Calculated properties

a-HfO2 with an OH site density of 6.7 sites/nm², reaction Hf(OiPr)4 → Hf(OiPr)3* + OiPr* (Hf(OiPr)4 = tetraisopropoxohafnium), cell footprint 2.39 nm², gas pressure set to 10 Pa | transition-state theory on ωB97M-V//r²SCAN+rVV10 (remark: r2SCAN+rVV10 missed its lab check on sticking probabilities; one patch of a glass that a learned potential made; other bonds change too; the saddle may be that of another motion; with estimated vibrations) | base-10 logarithm of the unimolecular rate constant from the adsorbed state in s⁻¹ at 250 °C -2.4
a-Al2O3 with an OH site density of 7.2 sites/nm², reaction [C5H7O2]* + MoO2Cl2 → Cl* + [C5H7O2]MoO2Cl* at a full inhibitor layer of acetylacetone (enol) (bound by Hacac + OH* → C5H7O2* + H2O; 3.6 per nm²), less one molecule per cell,, cell footprint 1.11 nm², gas pressure set to 10 Pa | transition-state theory on HSE06-D3(BJ)//r²SCAN+rVV10 (remark: not checked against measurements; a surface atom is drawn up, over an unknown barrier; from a constrained structure, not a true saddle; one patch of a glass that a learned potential made; the slab has a lower form; the top may be a constrained point on the way into the layer; with estimated vibrations) | base-10 logarithm of the unimolecular rate constant from the adsorbed state in s⁻¹ at 400 °C 7.1
bare W(110) surface, reaction Hf(NMe2)4 → C8H23HfN4* + H* (by C-H scission; Hf(NMe2)4 = tetrakis(dimethylamido)hafnium) at a full inhibitor layer of acetone (bound by acetone → C3H5O* + ½ H2; 4.7 per nm²), cell footprint 1.48 nm², gas pressure set to 10 Pa | transition-state theory on rev-vdW-DF2//r²SCAN+rVV10 (remark: not checked against measurements; an unconfirmed saddle; with estimated vibrations) | base-10 logarithm of the unimolecular rate constant from the adsorbed state in s⁻¹ at 250 °C -8.3
bare Mo(110), reaction Ru(tmm)(CO)3 → C7H5O3Ru* + H* (by C-H scission; Ru(tmm)(CO)3 = tricarbonyl(trimethylenemethane)ruthenium) at a full inhibitor layer of acetic acid (bound by AcOH → C2H3O* + O* + ½ H2; 3.9 per nm²), less one molecule per cell,, 1.54 nm² cell, gas at 10 Pa | transition-state theory on rev-vdW-DF2//r²SCAN+rVV10 (remark: not checked against measurements; with estimated vibrations) | base-10 logarithm of the unimolecular rate constant from the adsorbed state in s⁻¹ at 250 °C 4.0 | log10 of the reaction probability at 250 °C -10.4
Si(110), with one H on each top Si atom, reaction Si-H* + Ru(dmbd)(CO)3 → Si-Ru(CO)3(dmbd·H)* (Ru(dmbd)(CO)3 = tricarbonyl(2,3-dimethylbutadiene)ruthenium), 1.25 nm² cell, gas at 10 Pa | transition-state theory on optB88-vdW//r²SCAN+rVV10 (remark: r2SCAN+rVV10 missed its lab check on sticking probabilities; with estimated vibrations) | base-10 logarithm of the unimolecular rate constant from the adsorbed state in s⁻¹ at 250 °C -0.7
bare cubic TaN(100), distorted, reaction Mo(C6H6)2 → Mo(C6H6)* + C6H6*, cell footprint 1.54 nm², gas pressure set to 10 Pa | transition-state theory on optB88-vdW//r²SCAN+rVV10 (remark: r2SCAN+rVV10 missed its lab check on sticking probabilities; a lower, reacted state exists; a structure isn't fully relaxed; from a constrained structure, not a true saddle; its electronic state is in doubt; the ideal slab's distortion is peculiar to this cell; with estimated vibrations) | base-10 logarithm of the unimolecular rate constant from the adsorbed state in s⁻¹ at 250 °C 12.4 | log10 of the reaction probability at 250 °C 0.0
wurtzite CoO(0001) with 5.7 bridging OH per nm² (a model of cobalt's native oxide), reaction O-H* + Ru(cymene)(chd) → O-Ru(chd)(cymene·H)* (Ru(cymene)(chd) = (1,3-cyclohexadiene)(p-cymene)ruthenium), 1.40 nm² cell, gas at 10 Pa | transition-state theory on rev-vdW-DF2//r²SCAN+rVV10 (remark: this method missed its lab check on sticking probabilities; a lower path may exist; this method nearly closes the oxide's gap; with estimated vibrations) | base-10 logarithm of the unimolecular rate constant from the adsorbed state in s⁻¹ at 250 °C -3.5
bare Ru(0001) surface, reaction [C5H6O2]H* + CoCp2 → [C5H6O2]Co(C5H5)* + CpH (CoCp2 = bis(cyclopentadienyl)cobalt) at a full inhibitor layer of acetylacetone (enol) (bound by Hacac → C5H7O2* + ½ H2; 2.5 per nm²), cell footprint 1.57 nm², gas pressure set to 10 Pa | transition-state theory on rev-vdW-DF2//r²SCAN+rVV10 (remark: not checked against measurements; with estimated vibrations) | base-10 logarithm of the unimolecular rate constant from the adsorbed state in s⁻¹ at 250 °C -7.4
bare Cu(111) surface, reaction Co(CO)3(NO) → Co(CO)3* + NO* at a full inhibitor layer of aniline (bound by aniline → C6H6N* + ½ H2; 5.4 per nm²), less one molecule per cell,, cell footprint 1.48 nm², gas pressure set to 10 Pa | transition-state theory on optB88-vdW//r²SCAN+rVV10 (remark: not checked against measurements; from a constrained structure, not a true saddle; the top may be a constrained point on the way into the layer; with estimated vibrations) | base-10 logarithm of the unimolecular rate constant from the adsorbed state in s⁻¹ at 250 °C -4.6
clean (100)-oriented TiN surface, reaction Mo(CO)6 → Mo(CO)5* + CO* at a full inhibitor layer of octylphosphonic acid (bound by OctPO3H2 → PC8H18O3* + ½ H2; 5.0 per nm²), cell footprint 1.78 nm², gas pressure set to 10 Pa | transition-state theory on rev-vdW-DF2//r²SCAN+rVV10 (remark: not checked against measurements; a surface atom is drawn up, over an unknown barrier; from a constrained structure, not a true saddle; its electronic state is in doubt; with estimated vibrations) | base-10 logarithm of the unimolecular rate constant from the adsorbed state in s⁻¹ at 250 °C -48.1
amorphous Si3N4 with 4.3 NH2 and 4.3 NH per nm², reaction [C2H3O2]* + MoCp2H2 → H* + [C2H3O2]MoH(C5H5)2 (MoCp2H2 = bis(cyclopentadienyl)dihydridomolybdenum) at a full inhibitor layer of acetic acid (bound by AcOH + NH2* → C2H3O2* + NH3; 4.3 per nm²), 1.16 nm² cell, gas at 10 Pa | transition-state theory on rev-vdW-DF2//r²SCAN+rVV10 (remark: not checked against measurements; its edge-sharing tetrahedra may be unusually reactive; one patch of a glass that a learned potential made; the slab has a lower form; with estimated vibrations) | base-10 logarithm of the unimolecular rate constant from the adsorbed state in s⁻¹ at 250 °C -18.9
a-SiO2 with an OH site density of 4.1 sites/nm², reaction O-H* + Mo(MeCp)(CO)2(NO) → O-Mo(CO)2(NO)* + MeCpH (Mo(MeCp)(CO)2(NO) = dicarbonyl(methylcyclopentadienyl)(nitrosyl)molybdenum) at a full inhibitor layer of acetic acid (bound by AcOH + OH* → C2H3O2* + H2O; 3.4 per nm²), cell footprint 1.45 nm², gas pressure set to 10 Pa | transition-state theory on HSE06-D3(BJ)//r²SCAN+rVV10 (remark: not checked against measurements; one patch of a glass that a learned potential made; the slab has a lower form; with estimated vibrations) | base-10 logarithm of the unimolecular rate constant from the adsorbed state in s⁻¹ at 250 °C -13.1